Zr3TiRe8 (space group P3m1)
functional: AM05
remark: doubtful: it includes the strain energy of another functional's geometry
energy of mixing from ZrRe2 and TiRe2 in the P63/mmc structure: 3.408 meV/atom